Relaxed structures from a DFT study of these cases:
- Ti on Si's site with added H near the interface of HfO2/SiO2 on Si0.75Ge0.25(001) strained to Si
- Ti on Si's site near the interface of HfO2/SiO2 on Si0.75Ge0.25(001) strained to Si

They can include metastable forms and reference structures, such as a clean host or a free molecule. Learned potentials proposed many of the starting structures, and made any amorphous part.

A periodic cell (Ge22H5Hf33O130Si99Ti, charge -1), relaxed in r2SCAN:
290
Lattice="10.8885 0 0 0 10.8885 0 1.0626 -0.3853 38.1647" pbc="T T T"
O 2.846 2.763 0.049
O 8.313 8.129 0.096
Si 4.051 3.861 0.213
Si 9.476 9.267 0.19
Si 1.601 1.746 0.32
Si 2.002 7.055 0.289
Si 4.076 9.382 0.271
Si 7.208 6.978 0.394
Si 7.511 1.791 0.479
Si 9.15 3.562 0.477
Ge 2.832 0.051 1.528
Si 0.244 8.139 1.481
Si 8.523 0.04 1.63
Si 5.681 2.765 1.58
Si 3.07 5.5 1.629
Ge 5.594 8.176 1.625
Ge 8.307 5.384 1.719
Ge 0.075 2.749 1.759
Si 4.305 1.373 2.916
Si 9.812 6.79 2.942
Ge 1.564 4.205 2.994
Si 1.517 9.517 2.952
Ge 7.031 9.602 2.967
Si 6.916 4.073 3.107
Si 4.338 6.797 3.1
Si 9.779 1.281 3.167
Ge 2.95 2.729 4.344
Ge 8.408 8.14 4.349
Si 2.904 8.193 4.346
Si 5.623 0.044 4.352
Si 8.347 2.7 4.403
Si 0.203 5.514 4.415
Si 5.647 5.441 4.489
Si 0.273 10.835 4.469
Si 6.978 1.367 5.746
Si 9.732 4.095 5.738
Si 1.567 6.852 5.747
Si 4.282 9.549 5.721
Si 1.623 1.361 5.794
Si 4.256 4.099 5.792
Si 7.039 6.777 5.8
Si 9.745 9.513 5.768
Ge 8.354 -0.003 7.129
Si 0.237 2.762 7.095
Si 5.618 8.148 7.076
Si 3.015 0.043 7.168
Ge 5.616 2.711 7.154
Si 8.401 5.419 7.172
Ge 2.897 5.48 7.168
Ge 11.072 8.144 7.169
Si 9.781 1.41 8.446
Si 4.315 6.825 8.537
Si 6.965 9.453 8.452
Ge 1.608 9.562 8.515
Si 4.336 1.367 8.632
Si 1.541 4.092 8.552
Ge 6.98 4.09 8.596
Si 9.726 6.756 8.569
Si 11.093 0.058 9.823
Si 8.319 8.139 9.848
Si 5.74 -0.085 9.922
Si 2.968 2.82 9.919
Ge 8.385 2.622 9.982
Si 11.072 5.433 9.963
Si 5.596 5.486 9.971
Ge 2.951 8.174 9.976
Si 9.51 9.741 11.09
Si 7.678 0.576 11.152
Si 1.564 1.418 11.156
Si 9.659 4.122 11.322
Si 1.452 6.89 11.344
Si 6.96 6.869 11.308
Si 4.342 9.575 11.329
Si 4.33 4.104 11.405
Ti 6.169 2.427 12.487
Ge 2.986 0.171 12.58
Ge 11.024 2.667 12.568
Si 10.892 8.376 12.631
Ge 8.274 5.497 12.736
Si 2.926 5.562 12.684
Ge 5.669 8.246 12.806
H 7.807 2.62 12.892
Si 7.612 0.763 13.569
Ge 1.548 4.092 13.91
Si 1.561 9.646 13.858
Si 4.449 1.384 14.116
Si 9.68 6.94 14.073
Si 9.751 1.436 14.194
Si 6.957 4.065 14.232
Si 4.195 6.908 14.188
Ge 6.887 9.575 14.552
Si 2.699 2.505 15.213
Si 10.963 5.354 15.246
Si 0.536 0.238 15.335
Si 3.115 8.714 15.346
Si 8.797 3.178 15.425
Si 5.825 5.758 15.463
Si 4.828 10.374 15.524
Si 8.183 7.869 15.677
O 1.615 1.395 15.76
O 9.885 4.308 15.968
O 7.022 6.766 15.962
H 0.878 6.034 16.291
O 3.083 3.326 16.579
O 8.255 2.334 16.736
O 11.166 10.309 16.748
O 2.325 8.559 16.822
O 5.09 5.418 16.895
H 4.972 -0.16 16.971
O 8.866 8.094 17.17
Si 1.227 9.382 17.696
Si 2.606 3.399 18.113
Si 7.888 2.788 18.228
O 6.492 3.605 18.156
O 10.07 5.968 18.223
O 1.086 4.007 18.256
Si 5.302 4.691 18.3
Si 9.752 7.542 18.407
O 11.144 8.354 18.486
O 2.688 1.923 18.749
O 9.243 3.529 18.781
O 3.825 4.23 18.825
Si 10.538 4.54 18.839
O 1.998 10.269 18.823
O 7.485 1.531 19.144
O 5.907 5.644 19.478
Si 2.077 0.761 19.661
O 8.944 7.745 19.839
O 0.568 1.265 20.036
O 6.673 10.092 20.15
Si 7.541 0.566 20.417
O 10.785 4.788 20.42
O 9.129 0.254 20.63
O 2.93 0.579 21.026
Si 6.377 5.214 20.966
Si 10.402 1.037 21.208
O 7.827 4.565 21.24
Si 9.174 8.001 21.42
Hf 6 8.807 21.458
O 5.287 4.168 21.602
O 6.376 6.673 21.701
O 7.073 1.229 21.811
O 3.246 5.763 21.826
O 10.344 8.963 21.781
Hf 9.719 4.476 21.972
O 10.04 2.423 22.054
O 4.154 8.235 22.07
O 2.846 3.146 22.321
Si 3.885 4.368 22.345
O 9.318 6.592 22.277
O 1.549 7.709 22.308
O 7.836 8.584 22.252
O 11.069 0.292 22.491
Si 3.009 7.188 22.534
O 5.393 10.277 22.732
Hf 3.142 1.035 22.927
O 11.282 4.813 23.314
Hf 0.694 9.242 23.288
Hf 7.568 6.631 23.508
O 2.588 9.961 23.452
Hf 6.576 0.848 23.688
O 4.895 1.952 23.74
O 1.595 1.817 23.897
O 3.835 4.597 24.007
O 6.46 4.997 23.988
Hf 10.436 1.546 24.103
O 8.851 4.863 24.125
O 8.409 1.981 24.167
O 3.334 7.202 24.211
O 5.869 7.604 24.233
Hf 1.842 3.829 24.329
Hf 4.439 9.188 24.281
O 11.458 7.831 24.821
Hf 10.422 6.036 24.888
O 10.63 10.607 24.888
O 8.723 7.455 24.959
O 6.221 10.141 25.046
Hf 5.03 5.912 25.149
O 3.719 0.329 25.227
Hf 7.502 3.602 25.172
O 10.996 3.067 25.417
O 1.371 5.479 25.627
O 6.576 1.665 25.702
Hf 4.535 2.191 25.872
O 2.714 3.01 26.058
O 5.582 4.002 26.1
Hf 2.15 7.314 26.166
O 3.71 8.767 26.189
O 6.696 6.26 26.489
O 3.75 6.016 26.67
O 8.601 9.765 26.684
O 9.786 5.99 26.768
Hf 6.816 -0.249 26.908
Hf 8.292 7.579 26.946
Hf 10.52 10.417 26.94
O 1.454 0.769 27.005
O 1.275 9.115 27.027
O 7.992 3.748 27.067
Hf 3.019 10.468 27.061
O 9.922 1.447 27.192
Hf 0.935 2.709 27.308
O 4.689 0.888 27.513
O 6.486 8.812 27.71
Hf 6.504 4.905 28.052
O 1.939 6.899 28.229
O 9.965 7.936 28.183
O 7.264 1.124 28.347
O 10.387 3.905 28.357
Hf 8.874 2.487 28.533
O 2.234 3.785 28.474
O 4.896 3.665 28.623
Hf 3.373 5.465 28.651
O 8.018 6.159 28.71
Hf 9.951 5.845 28.905
O 5.217 6.382 29.005
O 2.766 9.712 29.025
O 10.615 10.327 29.027
Hf 0.827 8.503 29.133
Hf 5.593 1.871 29.356
O 0.919 1.858 29.501
Hf 5.756 8.321 29.54
O 7.293 3.457 29.559
O 5.406 10.477 29.817
O 3.722 1.497 30.048
O 11.066 6.924 30.268
O 9.274 1.871 30.428
Hf 2.352 2.959 30.351
O 2.897 5.102 30.536
O 7.374 8.191 30.514
Hf 10.894 0.479 30.737
Hf 3.603 10.354 30.676
O 9.531 4.655 30.886
O 4.396 8.459 31.041
O 0.908 9.349 31.041
O 5.844 2.492 31.389
Hf 7.922 3.23 31.548
O 1.94 0.841 31.751
O 1.046 3.672 31.804
Si 10.567 4.488 32.105
Si 7.702 8.389 32.084
O 3.494 3.365 32.222
O 7.063 4.918 32.212
O 9.162 7.826 32.347
Hf 11.156 7.854 32.293
O 9.872 0.08 32.425
O 2.383 7.198 32.41
O 7.454 9.937 32.452
Hf 2.503 5.169 32.612
Si 4.824 2.585 32.664
O 7.795 1.688 32.774
O 11.225 5.797 32.774
O 6.49 7.577 32.9
O 3.202 9.822 32.852
O 4.254 1.098 33.026
Si 8.398 0.23 33.068
Si 2.739 0.46 33.141
O 4.714 5.928 33.085
Hf 4.043 7.936 33.112
O 9.741 3.571 33.199
Si 6.364 5.923 33.232
O 5.437 3.303 33.992
O 11.185 8.712 34.077
O 1.913 0.765 34.455
O 2.432 5.174 34.57
O 7.176 5.821 34.642
O 8.249 0.043 34.688
Si 9.967 3.417 34.865
O 3.405 7.587 34.964
O 11.498 2.871 35.188
O 8.776 2.485 35.395
O 9.626 4.897 35.401
O 9.248 7.452 35.373
O 3.478 2.528 35.457
Si 5.106 2.783 35.523
Si 10.745 8.124 35.509
Si 1.946 1.95 35.575
Si 8.478 6.045 35.604
Si 2.427 6.425 35.594
Si 7.796 1.216 35.704
O 6.184 1.547 35.654
O 11.806 6.955 35.858
O 5.44 3.784 36.764
O 10.808 9.199 36.752
O 1.851 1.261 37.034
O 2.834 5.851 37.058
O 7.861 5.97 37.1
O 8.131 0.745 37.199
H 5.79 9.565 37.224
H 10.708 3.602 37.318
O 4.028 7.895 37.952

A periodic cell (Ge22H5Hf33O130Si99Ti, charge +1), relaxed in HSE06:
290
Lattice="10.8885 0 0 0 10.8885 0 1.0626 -0.3853 38.1647" pbc="T T T"
O 2.823 2.762 0.126
Si 4.031 3.853 0.228
O 8.292 8.139 0.174
Si 9.463 9.264 0.204
Si 1.579 1.74 0.332
Si 1.983 7.057 0.286
Si 4.05 9.39 0.281
Si 7.189 6.979 0.404
Si 7.484 1.796 0.49
Si 9.118 3.562 0.497
Ge 2.808 0.053 1.549
Si 0.227 8.128 1.497
Si 8.499 0.046 1.634
Si 5.658 2.767 1.608
Si 3.052 5.505 1.632
Ge 5.563 8.173 1.63
Ge 8.28 5.382 1.739
Ge 10.93 2.742 1.768
Si 4.276 1.373 2.933
Ge 1.533 4.211 2.983
Si 9.79 6.784 2.954
Si 1.495 9.513 2.965
Ge 6.995 9.612 2.958
Si 6.888 4.082 3.13
Si 4.311 6.798 3.11
Si 9.742 1.284 3.178
Ge 2.908 2.735 4.342
Ge 8.377 8.154 4.331
Si 5.588 0.038 4.362
Si 8.317 2.707 4.417
Si 0.175 5.498 4.424
Si 2.885 8.193 4.36
Si 5.625 5.46 4.509
Si 0.236 10.831 4.465
Si 6.946 1.361 5.74
Si 1.536 6.848 5.74
Si 4.26 9.546 5.748
Si 1.567 1.365 5.785
Si 4.228 4.097 5.778
Si 9.701 4.093 5.76
Si 7.023 6.817 5.803
Si 9.716 9.507 5.761
Ge 8.338 0.007 7.117
Ge 5.598 2.723 7.138
Si 11.055 2.714 7.125
Ge 2.886 5.489 7.148
Si 5.619 8.176 7.126
Si 2.925 0.022 7.15
Si 8.386 5.467 7.16
Ge 11.033 8.13 7.159
Si 4.264 1.355 8.55
Si 9.709 1.37 8.515
Si 1.458 4.134 8.49
Ge 6.979 4.126 8.536
Si 4.293 6.829 8.532
Si 7.021 9.469 8.499
Ge 1.528 9.556 8.526
Si 9.694 6.788 8.597
Si 2.871 2.833 9.832
Si 5.718 -0.042 9.875
Si 10.99 -0.02 9.889
Ge 8.323 2.687 9.938
Si 5.588 5.466 9.92
Ge 2.917 8.17 9.94
Si 11.054 5.437 9.963
Si 8.331 8.16 9.957
Si 1.492 1.394 11.097
Si 9.659 4.098 11.296
Si 1.54 6.79 11.332
Si 6.937 6.813 11.293
Si 4.347 9.54 11.283
Si 6.97 1.373 11.415
Si 4.325 4.11 11.358
Si 9.653 9.546 11.359
Ti 4.511 1.605 11.475
Ge 2.807 0.02 12.557
Ge 11.046 2.67 12.557
Si 2.985 5.524 12.691
Ge 8.287 5.457 12.707
Si 11.03 8.136 12.672
Si 8.307 0 12.806
Ge 5.678 8.201 12.773
H 6.15 3.227 13.665
Ge 1.589 4.064 13.88
Si 1.568 9.501 13.92
Si 4.36 1.355 13.98
Si 9.763 1.325 14.076
Si 9.706 6.81 14.098
Si 4.242 6.888 14.189
Si 7.066 4.183 14.343
Ge 7.037 9.548 14.367
Si 2.688 2.477 15.202
Si 10.961 5.212 15.245
Si 0.54 0.172 15.311
Si 5.006 10.42 15.342
Si 8.779 2.978 15.4
Si 3.259 8.737 15.353
Si 5.852 5.817 15.528
O 1.606 1.345 15.668
Si 8.261 7.867 15.659
O 9.927 4.068 15.847
O 7.001 6.888 15.956
H 0.852 5.873 16.311
O 3.078 3.265 16.56
H 5.198 0.01 16.741
O 8.246 2.162 16.705
O 11.216 10.255 16.718
O 2.479 8.645 16.814
O 5.095 5.459 16.915
O 8.953 8.092 17.123
Si 1.3 9.367 17.698
O 6.504 3.572 17.97
Si 2.603 3.359 18.111
O 10.077 5.918 18.148
Si 7.875 2.729 18.183
O 1.09 3.979 18.222
Si 5.329 4.641 18.286
Si 9.821 7.5 18.376
O 11.249 8.254 18.385
O 2.672 1.883 18.725
O 9.234 3.496 18.656
O 3.848 4.177 18.776
Si 10.529 4.497 18.815
O 1.999 10.259 18.839
O 7.425 1.548 19.157
O 5.967 5.536 19.465
Si 2.079 0.75 19.696
O 9.032 7.737 19.789
O 0.572 1.247 20.05
O 6.664 10.086 20.135
Si 7.527 0.556 20.422
O 10.741 4.736 20.38
O 9.126 0.275 20.574
O 2.944 0.583 21.034
Si 6.391 5.18 20.99
Si 10.388 1.029 21.214
O 7.832 4.527 21.258
Si 9.205 7.986 21.39
Hf 6 8.805 21.468
O 5.281 4.159 21.611
O 6.384 6.661 21.665
O 7.084 1.202 21.819
O 3.254 5.761 21.833
O 10.371 8.945 21.755
Hf 9.725 4.465 21.996
O 4.157 8.229 22.029
O 10.038 2.416 22.05
O 9.322 6.575 22.232
O 7.86 8.562 22.198
O 2.858 3.148 22.341
O 1.563 7.707 22.309
Si 3.888 4.372 22.367
O 11.025 0.274 22.497
Si 3.023 7.192 22.531
O 5.411 10.264 22.746
Hf 3.146 1.038 22.955
O 11.284 4.807 23.313
Hf 0.702 9.234 23.289
O 2.595 9.959 23.444
Hf 7.582 6.639 23.493
Hf 6.582 0.846 23.707
O 4.899 1.943 23.748
O 1.583 1.817 23.88
O 3.84 4.607 24.018
O 6.474 5.015 23.989
Hf 10.436 1.541 24.115
O 8.859 4.865 24.104
O 8.408 1.986 24.169
O 3.354 7.217 24.203
O 5.883 7.613 24.204
Hf 1.845 3.828 24.343
Hf 4.443 9.195 24.295
O 11.465 7.826 24.818
Hf 10.427 6.032 24.896
O 8.732 7.44 24.948
O 10.641 10.61 24.896
O 6.218 10.152 25.065
O 3.711 0.334 25.226
Hf 7.502 3.61 25.179
Hf 5.044 5.922 25.154
O 11.005 3.065 25.42
O 1.377 5.483 25.621
O 6.579 1.676 25.7
Hf 4.541 2.192 25.879
O 2.714 3.003 26.055
O 5.587 4.01 26.092
Hf 2.156 7.315 26.173
O 3.708 8.774 26.19
O 6.699 6.266 26.491
O 3.755 6.027 26.67
O 8.608 9.762 26.686
O 9.787 5.991 26.77
Hf 6.825 -0.253 26.927
Hf 8.301 7.577 26.948
Hf 10.526 10.425 26.95
O 1.455 0.77 27.019
O 1.279 9.116 27.034
O 7.986 3.75 27.074
Hf 3.017 10.469 27.073
O 9.928 1.453 27.203
Hf 0.933 2.707 27.321
O 4.691 0.89 27.511
O 6.509 8.811 27.727
Hf 6.509 4.913 28.058
O 1.939 6.894 28.228
O 9.973 7.925 28.185
O 7.26 1.131 28.351
O 10.385 3.907 28.366
Hf 8.871 2.492 28.541
O 2.24 3.776 28.482
O 4.906 3.667 28.621
Hf 3.374 5.461 28.65
O 8.023 6.166 28.708
Hf 9.954 5.85 28.908
O 5.214 6.385 29.009
O 2.767 9.71 29.033
O 10.62 10.321 29.03
Hf 0.83 8.503 29.136
Hf 5.593 1.874 29.362
O 0.917 1.859 29.521
O 7.293 3.456 29.571
Hf 5.767 8.322 29.553
O 5.4 10.469 29.807
O 3.729 1.498 30.063
O 11.062 6.929 30.277
O 9.262 1.862 30.432
Hf 2.353 2.959 30.361
O 2.892 5.096 30.536
O 7.377 8.203 30.538
Hf 10.888 0.476 30.741
Hf 3.607 10.355 30.68
O 9.536 4.637 30.919
O 0.9 9.349 31.044
O 4.41 8.47 31.06
O 5.852 2.482 31.407
Hf 7.924 3.227 31.557
O 1.943 0.836 31.762
O 1.061 3.677 31.823
Si 10.58 4.483 32.128
Si 7.71 8.398 32.102
O 3.506 3.377 32.223
O 7.07 4.909 32.248
Hf 11.156 7.852 32.294
O 9.877 0.084 32.438
O 2.394 7.204 32.422
O 9.168 7.837 32.368
O 7.46 9.942 32.483
Hf 2.513 5.177 32.609
Si 4.825 2.587 32.671
O 7.814 1.698 32.803
O 11.237 5.8 32.777
O 6.504 7.579 32.918
O 3.214 9.83 32.863
Si 8.409 0.236 33.082
Si 2.741 0.462 33.148
O 4.246 1.113 33.052
O 4.728 5.941 33.104
Hf 4.054 7.943 33.117
O 9.774 3.572 33.24
Si 6.375 5.93 33.248
O 5.42 3.3 34.013
O 11.188 8.695 34.098
O 1.915 0.771 34.465
O 2.433 5.185 34.577
O 8.262 0.048 34.708
O 7.182 5.831 34.665
Si 9.979 3.415 34.892
O 3.419 7.595 34.982
O 11.503 2.869 35.249
O 8.796 2.481 35.438
O 9.623 4.886 35.446
O 9.262 7.441 35.421
O 3.48 2.511 35.51
Si 5.103 2.771 35.531
Si 10.757 8.114 35.523
Si 1.947 1.939 35.591
Si 8.482 6.04 35.618
Si 2.441 6.434 35.59
Si 7.801 1.222 35.709
O 6.192 1.552 35.67
O 11.829 6.969 35.902
O 5.428 3.756 36.797
O 10.799 9.185 36.783
O 1.852 1.24 37.054
O 2.845 5.855 37.066
O 7.858 5.973 37.121
O 8.103 0.757 37.222
H 5.77 9.581 37.247
H 10.687 3.621 37.353
O 3.987 7.92 37.989

A periodic cell (Ge22H5Hf33O130Si99Ti, net moment 1 μB), relaxed in HSE06:
290
Lattice="10.8885 0 0 0 10.8885 0 1.0626 -0.3853 38.1647" pbc="T T T"
O 2.83 2.764 0.101
Si 4.036 3.857 0.23
O 8.298 8.141 0.151
Si 9.468 9.267 0.208
Si 1.587 1.743 0.336
Si 1.99 7.063 0.294
Si 4.059 9.391 0.286
Si 7.195 6.984 0.408
Si 7.491 1.797 0.497
Si 9.125 3.563 0.5
Si 0.234 8.135 1.5
Si 8.507 0.048 1.639
Ge 2.818 0.056 1.55
Si 5.663 2.77 1.606
Si 3.059 5.507 1.636
Ge 5.573 8.179 1.636
Ge 8.29 5.387 1.738
Ge 0.053 2.748 1.771
Si 4.286 1.379 2.936
Ge 1.544 4.213 2.993
Si 9.799 6.789 2.957
Si 1.504 9.519 2.967
Ge 7.007 9.615 2.969
Si 6.895 4.084 3.127
Si 4.32 6.801 3.113
Si 9.754 1.287 3.181
Ge 8.391 8.157 4.34
Si 5.599 0.048 4.367
Ge 2.922 2.738 4.351
Si 8.323 2.711 4.415
Si 0.185 5.506 4.428
Si 2.893 8.199 4.361
Si 5.634 5.46 4.507
Si 0.251 10.838 4.47
Si 6.959 1.368 5.749
Si 1.547 6.855 5.745
Si 4.267 9.555 5.746
Si 1.586 1.366 5.796
Si 4.243 4.103 5.787
Si 9.708 4.095 5.759
Si 7.032 6.814 5.801
Si 9.732 9.514 5.768
Ge 8.352 0.009 7.124
Ge 5.611 2.73 7.149
Si 11.064 2.719 7.121
Si 5.63 8.18 7.109
Si 2.954 0.034 7.167
Ge 2.893 5.494 7.154
Si 8.396 5.469 7.162
Ge 11.052 8.142 7.169
Si 9.727 1.376 8.52
Si 1.458 4.137 8.49
Ge 6.992 4.133 8.547
Si 4.302 6.85 8.523
Si 7.003 9.486 8.49
Ge 1.548 9.569 8.539
Si 4.28 1.376 8.577
Si 9.699 6.801 8.598
Si 2.871 2.854 9.822
Si 5.756 -0.032 9.897
Si 11.014 -0.004 9.905
Ge 8.342 2.687 9.943
Si 5.587 5.485 9.906
Si 8.329 8.178 9.943
Si 11.065 5.455 9.959
Ge 2.945 8.19 9.956
Si 1.535 1.397 11.113
Si 4.339 4.119 11.333
Si 9.685 4.098 11.287
Si 1.553 6.803 11.332
Si 6.948 6.815 11.278
Si 4.38 9.554 11.305
Si 6.99 1.366 11.405
Si 9.662 9.546 11.354
Ti 4.51 1.65 11.493
Ge 2.847 0.017 12.602
Ge 11.066 2.667 12.555
Ge 8.295 5.448 12.686
Si 2.995 5.522 12.668
Si 11.029 8.134 12.667
Si 8.31 -0.008 12.791
Ge 5.691 8.186 12.772
H 6.151 3.21 13.644
Ge 1.608 4.062 13.878
Si 1.552 9.505 13.919
Si 4.356 1.358 14.024
Si 9.76 1.321 14.062
Si 9.7 6.805 14.083
Si 4.232 6.883 14.18
Si 7.063 4.177 14.314
Ge 7.028 9.549 14.362
Si 2.679 2.458 15.21
Si 10.961 5.209 15.225
Si 0.527 0.174 15.311
Si 3.242 8.725 15.345
Si 8.778 2.983 15.377
Si 4.989 10.405 15.351
Si 5.85 5.811 15.505
Si 8.251 7.864 15.642
O 1.564 1.365 15.708
O 9.927 4.068 15.846
O 7.002 6.873 15.959
H 0.832 5.873 16.306
O 3.067 3.265 16.569
O 8.244 2.175 16.695
O 11.201 10.252 16.726
H 5.204 -0.064 16.767
O 2.466 8.63 16.82
O 5.101 5.443 16.904
O 8.942 8.087 17.119
Si 1.289 9.361 17.687
O 6.5 3.562 18.003
Si 2.601 3.361 18.11
Si 7.878 2.726 18.17
O 1.087 3.979 18.24
O 10.066 5.918 18.162
Si 5.324 4.639 18.276
Si 9.81 7.503 18.365
O 11.236 8.258 18.4
O 2.673 1.891 18.747
O 9.231 3.491 18.671
O 3.844 4.182 18.783
Si 10.523 4.496 18.809
O 1.99 10.254 18.839
O 7.444 1.534 19.147
O 5.955 5.541 19.463
Si 2.07 0.744 19.685
O 9.022 7.737 19.791
O 0.563 1.242 20.05
O 6.66 10.084 20.137
Si 7.524 0.555 20.415
O 10.733 4.733 20.383
O 9.117 0.262 20.6
O 2.927 0.575 21.036
Si 6.379 5.177 20.98
Si 10.385 1.023 21.215
O 7.82 4.529 21.27
Si 9.197 7.98 21.386
Hf 5.995 8.796 21.455
O 5.273 4.154 21.612
O 6.368 6.654 21.669
O 7.069 1.207 21.811
O 3.246 5.759 21.836
O 10.355 8.942 21.774
Hf 9.718 4.46 21.985
O 4.152 8.228 22.048
O 10.034 2.409 22.057
O 9.317 6.571 22.237
O 7.848 8.551 22.197
O 2.845 3.147 22.342
O 1.556 7.706 22.313
Si 3.88 4.369 22.364
O 11.031 0.273 22.499
Si 3.015 7.189 22.536
O 5.414 10.253 22.742
Hf 3.133 1.034 22.945
O 11.274 4.803 23.315
Hf 0.695 9.233 23.292
O 2.591 9.957 23.449
Hf 7.573 6.628 23.487
Hf 6.575 0.843 23.695
O 4.888 1.935 23.742
O 1.578 1.816 23.885
O 3.833 4.601 24.017
O 6.465 5.006 23.992
Hf 10.43 1.54 24.112
O 8.85 4.861 24.111
O 8.402 1.981 24.169
O 3.345 7.209 24.208
O 5.877 7.603 24.212
Hf 1.838 3.826 24.342
Hf 4.441 9.188 24.288
O 11.457 7.825 24.822
Hf 10.419 6.03 24.892
O 8.721 7.435 24.946
O 10.634 10.608 24.897
O 6.213 10.149 25.06
O 3.706 0.33 25.23
Hf 7.496 3.605 25.178
Hf 5.038 5.915 25.155
O 10.999 3.06 25.422
O 1.369 5.481 25.62
O 6.571 1.672 25.695
Hf 4.533 2.186 25.873
O 2.708 3.001 26.056
O 5.58 4.004 26.097
Hf 2.151 7.312 26.172
O 3.703 8.77 26.188
O 6.692 6.263 26.494
O 3.748 6.022 26.672
O 8.603 9.76 26.684
O 9.781 5.991 26.768
Hf 6.82 -0.252 26.92
Hf 8.295 7.574 26.945
Hf 10.522 10.421 26.95
O 1.451 0.766 27.019
O 1.275 9.114 27.034
O 7.981 3.747 27.074
Hf 3.014 10.465 27.071
O 9.924 1.449 27.205
Hf 0.931 2.704 27.321
O 4.688 0.89 27.511
O 6.5 8.814 27.725
Hf 6.505 4.91 28.06
O 1.936 6.894 28.229
O 9.969 7.926 28.183
O 7.256 1.131 28.347
O 10.381 3.906 28.363
Hf 8.867 2.491 28.541
O 2.235 3.777 28.481
O 4.902 3.67 28.628
Hf 3.371 5.46 28.653
O 8.019 6.165 28.708
Hf 9.951 5.85 28.907
O 5.211 6.387 29.009
O 2.766 9.709 29.034
O 10.616 10.32 29.03
Hf 0.826 8.502 29.136
Hf 5.59 1.873 29.363
O 0.915 1.859 29.52
O 7.291 3.456 29.571
Hf 5.762 8.324 29.552
O 5.398 10.474 29.81
O 3.725 1.499 30.059
O 11.059 6.927 30.273
O 9.262 1.862 30.43
Hf 2.35 2.96 30.362
O 2.888 5.095 30.537
O 7.374 8.205 30.534
Hf 10.886 0.475 30.742
Hf 3.604 10.357 30.682
O 9.536 4.637 30.914
O 0.897 9.347 31.044
O 4.407 8.472 31.057
O 5.849 2.483 31.405
Hf 7.923 3.228 31.558
O 1.94 0.834 31.76
O 1.058 3.675 31.823
Si 10.578 4.482 32.127
Si 7.709 8.397 32.099
O 3.504 3.375 32.221
O 7.068 4.911 32.243
Hf 11.156 7.852 32.299
O 9.874 0.085 32.436
O 2.393 7.202 32.42
O 9.167 7.835 32.359
O 7.461 9.941 32.48
Hf 2.511 5.176 32.615
Si 4.823 2.586 32.671
O 7.81 1.695 32.794
O 11.236 5.798 32.774
O 6.503 7.579 32.914
O 3.21 9.828 32.86
O 4.245 1.108 33.04
Si 8.407 0.235 33.084
Si 2.738 0.461 33.149
O 4.728 5.942 33.101
Hf 4.052 7.941 33.12
O 9.768 3.572 33.235
Si 6.375 5.93 33.248
O 5.422 3.297 34.01
O 11.183 8.7 34.094
O 1.913 0.77 34.464
O 2.437 5.188 34.576
O 8.258 0.05 34.706
O 7.183 5.832 34.661
Si 9.978 3.416 34.893
O 3.417 7.597 34.977
O 11.504 2.869 35.236
O 8.792 2.481 35.425
O 9.622 4.889 35.437
O 9.261 7.444 35.407
O 3.48 2.513 35.493
Si 5.104 2.772 35.535
Si 10.754 8.119 35.525
Si 1.948 1.939 35.594
Si 8.481 6.043 35.622
Si 2.44 6.436 35.597
Si 7.801 1.222 35.715
O 6.191 1.55 35.665
O 11.825 6.967 35.885
O 5.431 3.762 36.79
O 10.805 9.188 36.779
O 1.856 1.243 37.052
O 2.843 5.862 37.067
O 7.86 5.978 37.119
O 8.112 0.76 37.221
H 5.775 9.579 37.246
H 10.684 3.609 37.346
O 4.001 7.917 37.981
